Computed values

Calculations on the B20 CoSi(001) / 4 atomic planes of bcc Ta(110) / B20 CoSi(001) junction (listed from the bottom up, matched at 5:12:5 surface cells, strained by up to 3.2%, each crystal's close-packed rows turned from the last one's by 8° then 8°) with RPBE (remark: the same calculation in r2SCAN missed its lab check; an idealized interface) yield a work of adhesion (between the lower CoSi and the Ta) of 3.39 J/m².